Computed values

## MgNiH3 in #221
r2SCAN results
average volume per atom: 7.3 Å³ per atom

## Ag8PbMg16HgGa6S32 in #111
r2SCANh results
average volume per atom: 22.5 Å³ per atom